Simulation summary

1. cubic TiPdZn$_{2}$ in F-43m, no. 216, point defect Ag$_\text{Pd}$, 1 in 8: HSEsol density of states N(E) averaged over approximately E$_{F}$ ± 0.4 eV 0.304 states/eV per atom
2. trigonal Mg$_{3}$RhPt$_{2}$ in P-3m1, no. 164, neutral point defect Pt$_\text{Mg}$ (next to 7 Pt and 1 Rh), 48-atom cell: OFR2 density of states N(E) averaged over approximately E$_{F}$ ± 0.4 eV 0.301 states/eV per atom
3. orthorhombic La$_{2}$BiO$_{2}$ in Fmmm, no. 69: DFT (PBEsol) density of states N(E) averaged over approximately E$_{F}$ ± 0.4 eV 0.161 states/eV per atom
4. rock-salt HfN in Fm-3m, no. 225, point defect Mn$_\text{Hf}$, 12.5% Mn: DFT (PBEsol) (remark: doubtful) density of states N(E) averaged over approximately E$_{F}$ ± 0.4 eV 0.288 states/eV per atom, net μ$_{spin}$ per cell 3.657 Bohr magnetons, largest single-site spin moment (m$_{max}$) 3.704 Bohr magnetons
5. orthorhombic WPt$_{5}$ in Cmmm, no. 65, neutral point defect V$_\text{Pt}$ (site 1 of 3), 36-atom cell: r2SCAN meta-GGA density of states N(E) averaged over approximately E$_{F}$ ± 0.4 eV 0.784 states/eV per atom
6. In7Sn2 in P-31m, Si substituting for Sn, 1 in 6: DFT (PBEsol) density of states N(E) averaged over approximately E$_{F}$ ± 0.4 eV 0.467 states/eV per atom
7. hexagonal SrPt$_{4}$B in P6/mmm, no. 191, point defect Ir$_\text{Pt}$ (6-fold site), 1 in 24: rMS-RPBEl density of states N(E) averaged over approximately E$_{F}$ ± 0.4 eV 0.566 states/eV per atom
8. orthorhombic HfNbN$_{2}$ in Pbcm, no. 57, neutral point defect Nb$_\text{Hf}$, 32-atom cell: BEEF-vdW density of states N(E) averaged over approximately E$_{F}$ ± 0.4 eV 0.320 states/eV per atom
9. tetragonal Cu$_{3}$SbTe$_{4}$ in I-42m, no. 121, point defect Ag$_\text{Cu}$ (site 2 of 2), 1 in 12: rev-vdW-DF2 density of states N(E) averaged over approximately E$_{F}$ ± 0.4 eV 0.426 states/eV per atom
10. MgLaCu in P-62m, neutral La vacancy, 27-atom cell: vdW-DF-cx density of states N(E) averaged over approximately E$_{F}$ ± 0.4 eV 0.876 states/eV per atom
11. Lu2Sc2CS3 in Cmmm: HSE06 hybrid DFT density of states N(E) averaged over approximately E$_{F}$ ± 0.4 eV 0.233 states/eV per atom
12. tetragonal CrFe$_{2}$Al in P4/mmm, no. 123, neutral point defect Al$_\text{Cr}$, 32-atom cell: DFT (PBEsol) density of states N(E) averaged over approximately E$_{F}$ ± 0.4 eV 1.008 states/eV per atom, spin polarisation in the vicinity of the Fermi level 10.24 %, net μ$_{spin}$ per cell 2.189 Bohr magnetons, largest single-site spin moment (m$_{max}$) 0.560 Bohr magnetons